Simulation summary

Formula & Case & Method & Remark & Result \\
\hline
clean silicon (001) surface with the 2×1 reconstruction & reaction GeH3SiH3(g) → GeH2SiH3* + H* (dissociative adsorption) at neighbouring atoms of two dimers in one row (bare Si and bare Si), cell area 2.36 nm² & r²SCAN+rVV10 & this method missed its lab check on barriers & reaction barrier with respect to the adsorbed initial state 0.24 eV; E$_{TS}$ relative to the separated reactants -0.50 eV; reverse activation energy 1.87 eV; overall ΔE‡ (greatest rise from any state to any that follows it) 0.24 eV \\
amorphous SiO$_{2}$ (4.1 F nm⁻²) & ligand transfer F* + Si(CH3)3(NMe2) → NMe2* + SiF(CH3)3, which hands NMe2 to a top Si atom (originally bonded to 3 O and 1 F), 1.45 nm² supercell & ωB97M-V//r²SCAN+rVV10 with a CCSD(T) cluster correction & r2SCAN+rVV10 missed its lab check on barriers; a higher saddle may lie on the way; one patch of a glass that a learned potential made; the surface is metastable, as it has a lower form & energy barrier from the adsorbed state 1.20 eV; TS energy relative to separated reactants 0.64 eV; E$_{a}$,rev (from the adsorbed products) 1.16 eV; max_(i<j) (E$_{j}$ − E$_{i}$) along the reaction path, including desorption 1.20 eV \\
Ge(100)-(2×1):H with one H per dimer atom & etch step (*Ge)2GeI2 + HI(g) → (*Ge)GeI3 + *GeH (HI breaking the Ge-Ge back bond; once the site has reacted with 1 HI), cell area 1.28 nm² & rev-vdW-DF2//r²SCAN+rVV10 & r2SCAN+rVV10 missed its lab check on barriers; a lower path may exist & activation energy E$_{a}$ with respect to the adsorbed reactant state 1.08 eV; barrier height relative to the separated reactants 0.81 eV; reverse activation energy 1.26 eV; overall activation barrier ΔE‡ (largest uphill difference between any state and a subsequent one) 1.08 eV \\